r²SCAN+SOC run on Al6IrLa (#123), lanthanum-site barium (BaLa), 1 in 4 finished: substitutional energy = 1.2 eV
GGA-PBEsol run on Al5Cu2Ni2Co (#99) finished: electronic density of states near the Fermi level (within about 0.2 eV) = 0.340 states/eV per atom, maximum site-projected spin moment = 0.455 μB
PBEsol+SOC run on CeIrIn5 (P4/mmm), Mn substituting for Ir, 1 in 4 finished: electronic density of states near the Fermi level (within about 0.4 eV) = 1.173 states/eV per atom, maximum site-projected spin moment = 2.716 μB, maximum on-site orbital magnetic moment (absolute value) = 0.409 μB
r²SCAN run on TaAu, (101) film, about 8 Å thick ({221} on the underlying cubic axes), with Cu for the outermost Au finished: electron work function = 4.3 eV
PBEsol+DMFT run on NiPt2Co(11-20) surface (#166), 5.3 Å film finished: max. long-lived d moment (PM state) = 1.836 μB, largest instantaneous d-electron local moment = 2.003 μB
vdW-DF3-opt2 run on ZrSSe (#10), nanosheet, 4 layers finished: electron affinity = 5.6 eV
PBEsol+SOC run on beta-Ni2P2O7(110) surface, 5.0 Å film (remark: not the ground state) finished: electron affinity = 6.2 eV
r²SCAN run on Al6CoRu3Fe2 (#38) finished: cell volume per atom = 13 Å3/atom
B3LYP run on SrSn2Te3 (Pmc21), neutral Te-on-Sn antisite (6-fold site), 24-atom cell (remark: doubtful: the moment doesn't fit the electron count, so bands are partly filled on this k-mesh) finished: theoretical largest spacing between adjacent energy levels near the Fermi level = 0.572 eV, theoretical energy of the lowest unoccupied state relative to the highest occupied state = 0.000 eV, total spin moment per cell = 1 μB, maximum site-projected spin moment = 0.412 μB
GGA-PBEsol run on Al5CoNb (#123) finished: theoretical energy gap = 0.0 eV
r²SCAN+D3(BJ) run on Ga3PAs2 (#20), neutral arsenic antisite on the gallium site (AsGa) (next to 2 As and 2 P), 24-atom cell, from the pure elements (remark: doubtful: it includes the strain energy of another functional's geometry) finished: defect formation enthalpy ΔH_f = 2.6 eV
HISS run on PdZr2Si2(100) surface (#71), 7.6 Å film finished: theoretical energy gap = 0.0 eV
optB88-vdW run on La2Ir3RhGe4 (P-4m2), neutral Ge vacancy (site 1 of 3), 30-atom cell finished: electronic density of states near the Fermi level (within about 0.4 eV) = 0.591 states/eV per atom
GGA-PBEsol run on Al4Pt11Sn (#6), close pair (remark: doubtful) finished: E(pair) − E(isolated defects) = 0.749 eV
DFT-LDA run on H2CdO2 (#8), cadmium-site gallium (GaCd), 1 in 6 (remark: doubtful: it includes the strain energy of another functional's geometry) finished: substitutional energy = -0.8 eV
PBEsol+DMFT run on Ga2PdMn(110) surface (#123), 7.9 Å film finished: max. long-lived d moment (PM state) = 2.993 μB, largest instantaneous d-electron local moment = 3.265 μB